Calculated properties

1. the gas-phase dissociation MnH(CO)⁺ → Mn(CO)⁺ + H: ωB97M-V//ωB97X-D3(BJ) (remark: not checked against measurements) 0 K dissociation energy 2.54 eV
2. slab model of the tetragonal HfO2 (100) surface (P42/nmc, free-standing, 3 cation layers), indexed with a = 3.6 Å, b = 3.6 Å, c = 5.2 Å, no adsorbates: r2SCAN+rVV10 (remark: not checked against measurements; the film left that phase as it relaxed, and what it became depends on the search) layer-resolved ECoN averaged over both slab faces, cation layer 1 from the surface 5.1, layer-resolved ECoN averaged over both slab faces, cation layer 2 from the surface 5.8
3. diamond cubic elemental silicon [Fd-3m], Tc_i, charge -1, spin 1, about Td symmetry, nucleus: Si with 4 Si at 2.31 to 2.38 Å and 1 Tc at 2.46 Å, 2.46 Å from the atom with the most spin, mean of 4 alike: DD-PBE0 on HSE06 geometries (remark: sensitive to the k-mesh; the isotropic part lacks core polarization) Si-29 contact hyperfine constant -4.32 MHz, ²⁹Si anisotropic hyperfine parameter b (with A∥ = a + 2b) 4.17 MHz
4. thermal ALD of NiAl on Al/Ni-terminated NiAl(110) from Ni(Me-amd)2, then AlH3(N(CH3)3), doses: 10 Pa for 2 s then 100 Pa for 10 s, with 5 s purges, Me-amd: N,N'-dimethylacetamidinate: a mean-field microkinetic model on r2SCAN+rVV10//rev-vdW-DF2 (worse than guessing on published processes) (remark: this model missed its lab check; growth from the precursor alone may be false; the precursor already loosens a ligand as it lands; the model has no sink for the precursor's carbon, so any that stays limits growth; growth, with solid C favoured; the co-reactant alone keeps depositing its own metal; not yet steady) net number of Al atoms deposited per unit area per cycle at 100 °C 0.20 atoms/nm², net number of Ni atoms deposited per unit area per cycle at 100 °C 0.16 atoms/nm²
5. zinc monoselenide (ZnSe) [F-43m], full screw dislocation, b = 1/2⟨110⟩, line direction ⟨110⟩, lowest-energy core found, periodic dislocation dipole, core separation 20 Å: DFT-r2SCAN (remark: not checked against measurements) minimum bond angle at the core 86 deg, θ_max at the core 135 deg, lowest Voronoi volume change per atom with respect to the bulk, dislocation core -2.4 %, upper limit of the per-atom Voronoi volume change with respect to the perfect crystal, core region 11.8 %
6. the gas-phase dissociative ionization e⁻ + CF3COMe → CF3⁺ + CH3CO + 2 e⁻, parent molecule: 1,1,1-trifluoroacetone: CCSD(T)//ωB97X-D3(BJ) thermodynamic energy threshold E_thr at 0 K 12.67 eV
7. reaction Mo((CH3)3CN)2(CH3NCH2)(N(CH3)2)* → Mo((CH3)3CN)2(N(CH3)2)* + CH3NCH2* on Mo(111): rev-vdW-DF2 (remark: the barrier may be too low, as DFT didn't follow the whole path) molybdenum-nitrogen distance in the activated complex (bond being broken) 2.81 Å, magnitude of the TS imaginary frequency with the slab atoms held fixed 26 cm-1, transition-state net Bader charge of the adsorbate -2.39 e, ZPE(TS) − ZPE(reactant state) 0.00 eV
8. the gas-phase dissociative ionization e⁻ + BH2(NH3) → BH2 + NH3⁺ + 2 e⁻: r2SCAN-D4//ωB97X-D3(BJ) (remark: not checked against measurements) thermodynamic energy threshold E_thr at 0 K 11.35 eV
9. 4-layer stack of GaSe in AbbA BccB AbbA BccB stacking, site order: bottom to top, uppercase = anion: r2SCAN+rVV10 (remark: not checked against measurements) layer 1 contribution to the CBM (layers counted from the bottom) 20 %, layer 2 contribution to the CBM (layers counted from the bottom) 32 %, layer 3 contribution to the CBM (layers counted from the bottom) 31 %, layer 4 contribution to the CBM (layers counted from the bottom) 18 %
10. Ru(0001)-(2×2)-O (0.25 ML, hcp sites), reaction Hf(NEtMe)4 → C12H31HfN4* + H* (by C-H scission, on the surface's metal atoms; Hf(NEtMe)4 = tetrakis(ethylmethylamido)hafnium), surface cell area 1.01 nm²: r2SCAN+rVV10 (remark: crowded by its periodic images) d_TS(C–H) of the bond cleaved in the reaction 1.71 Å, minimum possible magnitude of the transition state's imaginary frequency 281 cm-1, ΔE_ZPE of the transition state with respect to the isolated reactants -0.10 eV
11. α-cristobalite SiO2(101) with 4.9 Si-H per nm², surface O atom (bonded to 2 Si; 1.5 Å below the surface's top heavy atom; one of 4 alike): r2SCAN+rVV10 d(O–Si) 1.62 Å
12. amorphous In-Ga-Zn oxide (In:Ga:Zn = 1:3:2), O atom (bonded to 1 In, 2 Ga and 1 Zn; 3.54 Å from the defect) at an O vacancy (charge 0; the missing O was bonded to 2 In, 1 Ga and 1 Zn; nearest metals In at 1.8 Å, In at 1.9 Å, Ga at 2.2 Å, Zn at 2.5 Å and Ga at 3.6 Å): DFT-r2SCAN (remark: not checked against measurements; a learned potential made the glass; with the core hole its sign may differ) O 1s binding energy shift in the initial-state approximation, relative to the O mean in the pristine film 0.12 eV, initial-state ΔBE(O 1s) vs. the same atom without the defect -0.09 eV
13. F/a-Al2O3 at 7.2 F atoms nm⁻², O atom (bonded to H and C, and to Al of the surface) of intact adsorbed MeOH, areal coverage of 0.90 per square nanometer: PBEsol ΔSCF on r2SCAN+rVV10 geometries (remark: not checked against measurements; one small patch, and a learned potential made the glass; the surface is metastable, as it has a lower form) ΔBE(O 1s) vs. O bonded to H and C in MeOH(g) 2.24 eV
14. Hf0.5Zr0.5O2 in the tetragonal P42/nmc structure with Gd replacing 12.5% of the cations, charge-balanced by vacancies on 3.12% of the O sites, polar-phase (111) in-plane lattice, ε_∥ = +2%, this phase in its lowest-energy epitaxial orientation, single quasirandom Hf14Zr14Gd4O62 supercell: DFT-r2SCAN (remark: not checked against measurements; the tetragonal cell is distorted, and is tetragonal only on average) shortest pseudocubic lattice parameter 5.167 Å, intermediate axis length of the pseudocubic unit cell 5.187 Å, largest of the three pseudocubic cell lengths 5.226 Å
15. Ru at the coincidence interface of Cu(111) with β-Si3N4(0001), one solute atom per 0.50 nm², matched at 9:1 surface cells, rotated by 0°, Si3N4 strained by -0.3% and -0.3%: RPBE (remark: not checked against measurements; an idealized interface, with no sites tried inside the Si3N4) lowest segregation energy, referenced to a substitutional site in bulk Cu (negative values favour segregation) -0.40 eV
16. hydroxylated m-ZrO2(-111) with 4.5 bridging OH/nm², reaction O-H* + HfCl4 → O-HfCl3* + HCl at a full inhibitor layer of butanethiol (bound by BuSH + OH* → C4H9S* + H2O; 3.0 per nm²), less one molecule per cell,, surface cell area 1.33 nm², p = 10 Pa: transition-state theory on HSE06-D3(BJ)//r2SCAN+rVV10 (remark: not checked against measurements; from a constrained structure, not a true saddle; the products lie above the transition state; with estimated vibrations) log10 of the net rate per site in s⁻¹ at 150 °C, for this reaction in the absence of competing ones 0.8, log10 of the net rate per site in s⁻¹ at 250 °C, for this reaction in the absence of competing ones 3.5, log10 of the net rate per site in s⁻¹ at 350 °C, for this reaction in the absence of competing ones 4.1